Q: What does DFT (LDA) give for monoclinic Ge1 S1 Se1 (C2) (chemically ordered, C2) (remark: doubtful: it includes the strain energy of another functional's geometry)?
A: The energy relative to the I212121 ordering is 4.203 meV per atom.

Task: estimate the GFN1-xTB (tight binding) result for orthorhombic ordered Si0.5Ge0.5 (Pmma).
Answer: energy relative to the I212121 ordering 1.116 meV per atom